Crystal  Case  Theory  Remark  Result
the aqueous equilibrium [CrO2(OH)2] + C6H8O7 ⇌ [CrO2(C6H7O7)(OH)] + H2O  ligand, in any protonation state: citrate  r2SCAN-D4/SMD//B3LYP-D4 with 12 explicit outer waters  not checked against measurements, and ωB97M-V/SMD's mean absolute error on binding constants is 2.5 log units; a species often fell apart among outer waters  logarithmic equilibrium constant log K at 25 °C -3.2
aqueous-phase conversion of [TaO(OH)4(H2O)]⁻ to [Ta(C6H5O)(OH)5]⁻ by C6H6O with release of H2O  ligand, in any protonation state: phenolate  PBE0-D3(BJ)/SMD//B3LYP-D4 with 12 explicit outer waters  not checked against measurements, and ωB97M-V/SMD's mean absolute error on binding constants is 2.5 log units  logarithmic equilibrium constant log K at 25 °C 3.0
reaction [Zr(OH)4(H2O)2] + C4H6O4 ⇌ [Zr(C4H4O4)(OH)2(H2O)2] + 2 H2O in aqueous solution  ligand, in any protonation state: succinate  ωB97M-V/SMD//B3LYP-D4 with 12 explicit outer waters  not checked against measurements, and ωB97M-V/SMD's mean absolute error on binding constants is 2.5 log units  logarithmic equilibrium constant log K at 25 °C 4.3; standard free energy of reaction (ΔG°_r, 25 °C) -24.4 kJ/mol
reaction [MoO3(OH)]⁻(aq) + C6H6O3(aq) ⇌ [MoO3(C6H5O3)(H2O)]⁻(aq)  ligand, in any protonation state: maltolate  DLPNO-CCSD(T)/CBS//B3LYP-D4 plus ωB97M-V/SMD solvation with no outer waters  not checked against measurements, and ωB97M-V/SMD's mean absolute error on binding constants is 9.3 log units  logarithmic equilibrium constant log K at 25 °C 0.7